Task: estimate the r2SCAN+rVV10 result for a free-standing rock-salt (Fm-3m) GaN(100) slab with 4 cation layers (clean slab) (remark: not checked against measurements).
Answer: average metal–nitrogen bond distance for surface N bonded to 5 cations 2.11 angstrom and mean net Bader charge of surface N coordinated to 5 metal atoms -1.65 e